Co3Pt [Pm-3m], (221) surface by DFT (r2SCAN) → surface energy σ 2.27 J/m2
orthorhombic MoMg₃N₄ [Pmn2₁, orthorhombic], (1 1 0) slab by DFT (r2SCAN) → surface energy σ 1.28 J/m2